Calculated properties

Crystal, Symmetry, Case, Functional, Result
tetragonal AlInBaTe4, "P4/nbm, tetragonal", -, HSE06 hybrid DFT, "calculated smallest direct band-gap energy E_g,dir 1.84 eV"
γ-CuMoO4, P-1, -, HSE06 hybrid DFT, "calculated smallest direct band-gap energy E_g,dir 3.54 eV; crystallographic density D_x 4.72 g/cm³; energy above the lowest-energy combination of other phases 33 meV per atom"
orthorhombic TaZrN3, "Pnma, orthorhombic", titanium on the zirconium site, "the study of a defect (r2SCAN, against HSE06's band edges)", "defect formation energy at mid-gap under the most favorable growth conditions 1.05 eV; defect formation energy E_f (most stable site, E_F at mid-gap, growth conditions favoring the defect) 1.05 eV"
tetragonal RhCr5, "P4/mmm, tetragonal", "neutral missing chromium atom, Cr-rich", r2SCAN meta-GGA, E_f 1.54 eV